compound, symmetry, theory, result
TaVWSi6, Fmm2, DFT-r2SCAN, e-ph coupling constant 0.232; conduction-electron mean free path at 300 K 12.51 nm
InSb3STe3Se2, "Cm, monoclinic", rVV10, ΔE_f -0.3 eV/atom